DFT results

We ran PBEsol on Ga2InN3 (space group P3m1) (ε_biax = -1% in the (0001) plane) and found that its a-axis lattice constant is 3.259 Å, its length of lattice vector c is 16.30 Å, its calculated density is 6.564 g/cm3, its average nearest-neighbor distance is 1.965 Å, its minimum distance from Ga to its nearest neighbors is 1.919 Å and its longest center-to-vertex distance in the Ga coordination polyhedron is 1.983 Å.
We ran PBE on NiPt7Ge2Si6 (space group Pm) (uniaxially strained by +1.6% along [100]) and found that its D(E) averaged from about 0.4 eV below to about 0.4 eV above EF is 0.267 states/eV per atom.
When butter of arsenic (space group R-3) (1 GPa) is calculated with PET-OMAD-S+D3(BJ) (machine-learned potential), the volume is 24 Å3/atom.
When Pb5Se3Te2 (space group C2/m) (ε_biax = -0.8% in the (0001) plane) is calculated with PBEsol (remark: doubtful: the gap is so narrow that the bands may be inverted), the directionally averaged hole effective mass (harmonic mean) is 0.102 mₑ.